Simulation summary

## SrPtZn [Ima2]
SevenNet-l3i5 (machine-learned potential) results
bulk modulus B0: 62 GPa

## ordered SnS0.5Se0.5 [P4/mmm]
PET-OMAD-S (machine-learned potential) results
bulk modulus B0: 48 GPa

## TaC [P63/mmc], started as wurtzite
revPBE results
bulk modulus B0: 254 GPa
expt.: TaC (Fm-3m): bulk modulus 330 GPa

## TiSnSi2O8 [Immm]
MACE-MPA-0 (machine-learned potential) results
bulk modulus B0: 226 GPa